Simulation summary

ωB97X-D3(BJ) run on the transition state of the gas-phase ligand exchange TiF4 + TiCl4 → TiClF3 + TiCl3F, singlet path, step 1 of 2 finished: titanium–fluorine distance for the bond that the reaction forms = 2.82 angstrom, Mayer bond order of the Ti–F bond formed in the reaction = 0.06